monoclinic Rb₂FeAl₃ (space group C2/m)
functional: r2SCAN meta-GGA
largest atomic moment: 1.61 μB
magnetisation: 0.00 T
size of the spin polarisation at Fermi level: 0.00 %
lead of parallel spins over the best other order: -395 meV per magnetic atom

Co2PdS4 (space group Imma)
functional: r2SCAN meta-GGA
formation energy: -0.44 eV per atom

triclinic Cu₃ZrO₄ (space group P1)
functional: r2SCAN meta-GGA
volume: 11.6 Å³ per atom

monoclinic Sr₄Sb₂O₉ (space group P2₁/c)
functional: r2SCAN meta-GGA
bulk modulus: 105 GPa

NaBi2SbO6 (space group Pbcn)
functional: r²SCAN+rVV10
net magnetic moment: 0.00 μB per atom

PbBeF6 (space group P-1)
functional: r2SCAN meta-GGA
energy above competing phases: 16 meV/atom

RuV2O7 (space group I-42d)
functional: r²SCAN+rVV10
net magnetic moment: 0.00 μB per atom

monoclinic BiMoO₃ (space group P2₁/c)
functional: r²SCAN+rVV10
formation energy: -1.58 eV per atom